Computed values

| formula | symmetry | system | functional | remark | overall reaction energy, normalised to the number of atoms removed [eV] |
|---|---|---|---|---|---|
| bulk ZrF4 | C2/c | etch reaction ZrF4(s) + 3 CH4(g) → ZrF(CH3)3(g) + 3 HF(g) | ωB97M-V//r2SCAN+rVV10 | only r2SCAN+rVV10 has a lab check's verdict | 9.90 |
| fluorinated α-Al2O3(0001), with 15.3 F per nm² | - | reaction Al* + 3 F* + 3 HCOOH(g) → Al vacancy + Al(HCOO)3(g) + 3 HF(g) at a top Al atom (originally bonded to 3 O and 3 F), 1.37 nm² cell | r2SCAN+rVV10 | this method missed its lab check on which materials etch | 4.65 |
| α-AlF3(01-12) with one added AlF3 unit | - | reaction Al* + 3 F* + 2 NMe3(g) → AlF3(NMe3)2(g) at the added Al atom (originally bonded to 5 F), 1.92 nm² cell | RPBE//r2SCAN+rVV10 | not checked against measurements | -0.07 |